Calculated properties

r2SCAN+SOC run on Ba3Te2S (P-3m1), p-type carriers finished: thermopower at 300 K for a doping level of 1e+18 cm⁻³ = 426 μV K⁻¹, thermopower at 300 K for a doping level of 1e+19 cm⁻³ = 237 μV K⁻¹, thermopower at 300 K for a doping level of 1e+20 cm⁻³ = 99 μV K⁻¹, thermopower at 300 K for a doping level of 1e+21 cm⁻³ = 42 μV K⁻¹
r2SCAN+SOC run on CdI2-type SiS2 (P-3m1), electrons finished: thermopower at 300 K for a doping level of 1e+18 cm⁻³ = -590 μV K⁻¹, thermopower at 300 K for a doping level of 1e+19 cm⁻³ = -392 μV K⁻¹, thermopower at 300 K for a doping level of 1e+20 cm⁻³ = -199 μV K⁻¹, thermopower at 300 K for a doping level of 1e+21 cm⁻³ = -50 μV K⁻¹